Q: What does r2SCAN give for a Li atom occupying an In lattice site (Li$_\text{In}$) in zincblende InAs (net charge -2 e)?
A: The distance from Li to As (the 4 nearest As) is 2.51 Å.

Task: estimate the r2SCAN result for interstitial H (charge -1) in a-In–Ga–Zn–O with cation ratio In:Ga:Zn = 3:1:1 (remark: not checked against measurements; a learned potential made the glass; without the cell's charged background, about 0.2 eV higher per unit of positive charge; with the core hole its sign may differ; most sites include a lasting rearrangement of the glass; most sites probably have a lower form).
Answer: initial-state O 1s binding-energy shift (averaged over the O within 4 Å of the defect, relative to the same atoms without it, mean over 16 sites) -0.13 eV, initial-state O 1s binding-energy shift (averaged over the O within 4 Å of the defect, relative to the same atoms without it, lowest of 16 sites) -0.27 eV and initial-state O 1s binding-energy shift (averaged over the O within 4 Å of the defect, relative to the same atoms without it, highest of 16 sites) -0.03 eV

Q: What does r2SCAN+rVV10//rev-vdW-DF2 give for the surface reaction CCO_ads → CO_ads + C$_{ads}$ over Ru(0001) (remark: not checked against measurements)?
A: The reaction energy (each species adsorbed separately) is -0.81 eV.

Q: What does rev-vdW-DF2//r2SCAN+rVV10 give for trifluoroacetylacetone (enol) adsorbed on hydroxylated monoclinic HfO2(-111), with 2.3 terminal OH and 2.3 bridging OH per nm² (coverage 0.76 per nm², intact) (remark: not checked against measurements; at best metastable, as a reacted form is lower in r2SCAN+rVV10)?
A: The adsorption energy (negative if bound) is -1.05 eV.

Q: What does HSE06 on r2SCAN+rVV10 geometries give for vacancy-compensated layered hexagonal AlN (buckling fixed at zero, 6.25 cation% Zn, 2.08% of N sites vacant) (stress-free, Al$_{45}$Zn$_3$N$_{47}$ SQS supercell, one configuration) (remark: this method missed its lab check)?
A: The theoretical band gap (counting any defect levels) is 2.18 eV.

Q: What does PBEsol ΔSCF on r2SCAN+rVV10 geometries give for a C atom (bonded to 2 H, C and Ga) of intact adsorbed GaEt3 on clean (110) surface of RuAl (coverage 1.00 × 10¹⁴ cm⁻²) (remark: not checked against measurements; partly dissociated, with a bond stretched by over 18%; at best metastable, as a reacted form is lower)?
A: The core-level C 1s binding-energy shift (relative to C bonded to 2 H, C and Ga in gaseous GaEt3, after adding the adsorbate-free surface's work function) is -0.99 eV.

Q: What does rev-vdW-DF2//r2SCAN+rVV10 give for the reaction O(surface) + 2 HCl(g) → 2 Cl(surface) + H2O(g) on MgO(100), initially unterminated, after 5.7 O/nm² were exchanged for 2 Cl each (in-plane supercell area: 1.41 nm2) (remark: not checked against measurements; a rebuilt layer, which a real surface needn't reach)?
A: The mean reaction energy (from zero up to this coverage) is -0.94 eV and the mean reaction energy (from 2.8 per nm² up to this coverage) is -0.88 eV.

Task: estimate the PBEsol result for tin at the coincidence-lattice interface of copper (111) with the nitrogen-terminated (0001) face of WC-type TaN (solute coverage 1 atom per 0.66 nm², 4:3 coincidence cell, 30° rotation, TaN strained -0.6% and -0.6%) (remark: the same calculation in r2SCAN missed its lab check; an idealized interface, with no sites tried inside the TaN; the fracture surfaces are metastable).
Answer: Rice-Wang change in the work of separation per solute atom (negative if embrittling) (solute on the TaN fracture surface) -1.81 eV

Q: What does transition-state theory on r2SCAN+rVV10 give for the reaction P (adatom) + As (top layer) → P (top layer) + As (adatom) (an adatom's exchange into the top layer) on unpassivated clean InAs(110) surface (1.57 nm² simulation cell) (remark: not checked against measurements; a lower path may exist)?
A: The log10 of the rate constant of crossing the barrier in s⁻¹ (400 °C) is 8.5, the log10 of the rate constant of crossing the barrier in s⁻¹ (550 °C) is 9.2 and the log10 of the rate constant of crossing the barrier in s⁻¹ (700 °C) is 9.7.

Q: What does ωB97X-D3(BJ) give for gaseous LaMe2⁺ (singlet, cation of: dimethyllanthanum)?
A: The Hirshfeld charge on the La atom is 1.39 e and the Hirshfeld charge on each methyl ligand is -0.19 e.

Q: What does LAK give for MnP-type PdSi (Pnma) (r2SCAN structure, axes b < a < c)?
A: The product ρλ of resistivity and mean free path (constant mean free path, along a) is 10.8 ×10⁻¹⁶ Ω m², the product ρλ of resistivity and mean free path (constant mean free path, along b) is 15.3 ×10⁻¹⁶ Ω m², the product ρλ of resistivity and mean free path (constant mean free path, along c) is 16.3 ×10⁻¹⁶ Ω m² and the product ρλ of resistivity and mean free path (constant mean free path, from the conductivity's mean over directions) is 13.7 ×10⁻¹⁶ Ω m².

Q: What does HSE06 give for a C–vacancy defect pair (C$_\text{Si}$–v$_\text{Si}$) in zincblende SiGe (#216) (an ordered alloy, charge +1, spin 1/2, about Cs symmetry, nucleus: Si with 4 Ge at 2.39 to 2.44 Å, 5.63 Å from the atom with the most spin) (remark: sensitive to the k-mesh; the isotropic part lacks core polarization)?
A: The isotropic ²⁹Si hyperfine coupling a is -15.2 MHz and the axial ²⁹Si hyperfine coupling b (A∥ = a + 2b) is -2.66 MHz.

Task: estimate the r2SCAN result for Cl at the coincidence interface of Rh(111) with N-terminated TiN(111) (one solute atom per 1.00 nm², matched at 16:13 surface cells, rotated by 13.9°, TiN strained by -0.4% and -0.4%) (remark: not checked against measurements; an idealized interface, with no sites tried inside the TiN).
Answer: segregation energy from a substitutional site in bulk Rh (negative if bound) (most stable site) -1.48 eV

Q: What does scalar-relativistic r2SCAN give for a pair of neutral Xe and Pt atoms in vacuum (lowest electronic state found, interaction energy divided by the bare nuclear Coulomb repulsion) (remark: not checked against measurements)?
A: The screening function (0.4 Å apart) is 0.0587, the screening function (0.45 Å apart) is 0.0461, the screening function (0.5 Å apart) is 0.0371, the screening function (0.6 Å apart) is 0.0249, the screening function (0.7 Å apart) is 0.0168 and the screening function (0.8 Å apart) is 0.0115.

Q: What does PBE0-D3(BJ)/SMD//B3LYP-D4 give for Si-Si cleavage by F⁻(aq) in SiGe modeled as the SiH$_2$(OH)-Si(GeH$_3$)$_3$ cluster (3 additional explicit water molecules, 1 M etchant, associative mechanism) (remark: this method missed its lab check)?
A: The Gibbs energy barrier at 25 °C (largest rise from the reactants or any minimum reached first) is 46.0 kJ/mol and the log10 of the Eyring rate per bond in s⁻¹ (25 °C, 1 mol/L of etchant) is 4.7.

Task: estimate the PW6B95-D3(BJ) on a saddle from the learned potential OrbMol-v2 result for the gas-phase abstraction MoH2Cp2 + H → MoHCp2 + H2 (remark: not checked against measurements; DFT didn't confirm this saddle).
Answer: transition-state electronic energy relative to the separated reactants (doublet path) -22.8 kJ/mol

Task: estimate the RPBE result for a regular Al-O bond near the interface of Al2O3 on Al0.25Ga0.75N(0001) (1.6 Å into the amorphous Al2O3 from interface 1, the Ga face, (0001), of Al0.25Ga0.75N against Al2O3, total charge 0, reaction: Al-O + H2 → Al-H + H-O) (remark: one path at one site in one model; not checked against measurements).
Answer: forward barrier 0.49 eV

Q: What does LDA give for wurtzite Ga0.75Sc0.25N with Lu on 16.7% of the cation sites (stress-free, one quasi-random Ga28Sc12Lu8N48 cell, single domain) (remark: not checked against measurements)?
A: The piezoelectric constant e33 is 2.45 C/m², the piezoelectric constant e31 is -0.62 C/m², the piezoelectric constant e15 is -0.26 C/m² and the piezoelectric constant e31,f of a clamped film is -2.37 C/m².

Task: estimate the r2SCAN result for Mg-doped InAs (F-43m, 6.6×10²⁰ cm⁻³, 3.7% of In sites substituted) (non-SOC calculation, ordered array of charge-neutral dopants, undoped r2SCAN+rVV10 cell parameters) (remark: not checked against measurements).
Answer: Fermi level below the valence band edge (undoped host with as many holes in jellium) 0.203 eV

Q: What does ωB97M-V//PBE0-D3(BJ) give for the gas-phase reaction Ge(NMe2)4 → GeH(NMe2)3 + MeN=CH2 (remark: not checked against measurements)?
A: The activation enthalpy at 298 K (one step) is 309.6 kJ/mol, the Gibbs energy of activation at 298 K and 1 bar (one step) is 307 kJ/mol, the Gibbs energy of activation at 500 K and 1 bar (one step) is 305 kJ/mol and the Gibbs energy of activation at 700 K and 1 bar (one step) is 302 kJ/mol.

Q: What does scalar-relativistic Hartree-Fock give for an isolated pair of neutral Sc and Lu atoms (lowest electronic state found, spin-unrestricted) (remark: unlike r2SCAN's)?
A: The net number of unpaired spins (0.35 Å apart) is 4, the net number of unpaired spins (0.9 Å apart) is 4, the net number of unpaired spins (1 Å apart) is 2, the net number of unpaired spins (2.2 Å apart) is 2 and the net number of unpaired spins (2.4 Å apart) is 2.

Q: What does PBE0-D3(BJ) give for the gas-phase reaction Ti(NiPr2)(OMe)3 → Ti(NHiPr)(OMe)3 + propene (remark: not checked against measurements)?
A: The reaction enthalpy at 298 K is 81.4 kJ/mol and the reaction entropy at 298 K and 1 bar is 186 J/(mol K).

Task: estimate the PBEsol result for rutile TiO$_2$ ((111) film strained 50% of the way to the lattice of SnO2, space group Cc, the ideal rutile cell's axes a ≤ b) (remark: the same calculation in r2SCAN+rVV10 missed its lab check; the cell is polar, so this may be a frozen ferroelectric's response; r2SCAN+rVV10 missed a lab check of how strain shifts anatase's soft mode; undoped rutile TiO2 comes out much too soft).
Answer: soft-mode frequency along a 67 cm-1, soft-mode frequency along b 67 cm-1, soft-mode frequency along c 62 cm-1, soft-mode share of the ionic permittivity along a 0.15, soft-mode share of the ionic permittivity along b 0.15 and soft-mode share of the ionic permittivity along c 0.77

Task: estimate the harmonic transition-state theory on RPBE//rev-vdW-DF2 result for the surface reaction SiHCl(ads) → SiCl(ads) + H(ads) on C49-TiSi$_2$(021) with Si termination (lattice parameters a < c < b).
Answer: log10 of the forward rate constant in s⁻¹ (200 °C) 10.4, log10 of the forward rate constant in s⁻¹ (300 °C) 10.9, log10 of the forward rate constant in s⁻¹ (400 °C) 11.2 and log10 of the backward rate constant in s⁻¹ (300 °C, per site at unit coverages) 6.9

Q: What does rev-vdW-DF2 give for CH3C(CH2)CCH adsorbed on Ru/Si-terminated CsCl-type RuSi(110)?
A: The shortest bond from adsorbate C to surface Si is 1.90 Å, the shortest bond from adsorbate C to surface Ru is 2.22 Å and the longest C-C bond length within the adsorbate is 1.51 Å.

Q: What does ωB97X-D3(BJ) give for gaseous MgMe(NH2) (name: amido(methyl)magnesium)?
A: The Hirshfeld charge on the Mg atom is 0.68 e, the Hirshfeld charge on the methyl ligand is -0.32 e and the Hirshfeld charge on the amido ligand is -0.36 e.

Q: What does r2SCAN + transition-state theory with r2SCAN vibrations give for Si_Nb-V_Nb pair in NbSi$_2$ (#180) (remark: this method missed its lab check on diffusion in compounds; a lower path may exist)?
A: The log10 of the defect's own diffusion coefficient in cm²/s at 300 °C (in the basal plane) is -39.5.

Q: What does r2SCAN give for 4H-SiC (P63mc) with B on 2.08% of the C sites (1.0×10²¹ cm⁻³) (periodic array of neutral dopants, site beside 4 Si (quasi-cubic), at the undoped r2SCAN lattice, site symmetry 3m) (remark: not checked against measurements; another form is close in energy, and other methods may prefer it)?
A: The lattice strain along c if the cell were freed is 0.201 %, the lattice strain perpendicular to c if the cell were freed is 0.145 %, the linear lattice strain per dopant density is 1.63 Å³ and the theoretical change in the band gap from the dopants' lattice strain alone is -0.003 eV.

Q: What does transition-state theory on r2SCAN+rVV10 give for bis(ethylbenzene)molybdenum adsorbed on a full inhibitor layer of acetic acid (bound by AcOH → C2H3O2* + ½ H2; 5.6 per nm²) on bare TiN(100) slab (A = 1.78 nm², P = 10 Pa) (remark: not checked against measurements; with estimated vibrations)?
A: The log10 of the equilibrium fractional coverage by the intact molecule, ignoring reactions (250 °C) is -9.7.

Task: estimate the r2SCAN result for Si substituting for Sc at the coincidence interface of Al3Sc(111) with Ru(0001) (one solute atom per 0.87 nm², matched at 3:13 surface cells, rotated by 16.1°, Ru strained by 2.7% and 2.7%) (remark: this method missed its lab check; an idealized interface, with no sites tried inside the Ru; the conductor would break within itself first).
Answer: Rice-Wang change in the work of separation per solute atom (negative if embrittling) (solute on the Ru fracture surface) -0.16 eV and change in the work of separation per area (solute on the Ru fracture surface) -0.03 J/m²

Q: What does PBE0-D3(BJ)//ωB97X-D3(BJ) give for the gas-phase ligand exchange WH2Cp2 + Al(CH3)3 → WH(CH3)Cp2 + AlH(CH3)2 (remark: not checked against measurements)?
A: The activation enthalpy at 298 K (from separated reactants, singlet path) is 143.8 kJ/mol.

Task: estimate the LAK on r2SCAN geometries result for an In atom (bonded to 5 O at 2.05 to 2.19 Å) in a-In–Ga–Zn–O with cation ratio In:Ga:Zn = 1:3:6 (sample 3, generated by quenching, no defect introduced) (remark: such values missed their lab check, which had only other elements; a learned potential made the glass).
Answer: quadrupole coupling C_Q of ¹¹⁵In -135 MHz